DFT results

Nb<sub>2</sub>MoTaHf<sub>2</sub> (Imma, #74) by TM (remark: doubtful: it includes the strain energy of another functional's geometry) => ΔE<sub>mix</sub> vs. P4/nmm HfTaNb and P4/nmm HfMoNb 17.25 meV/atom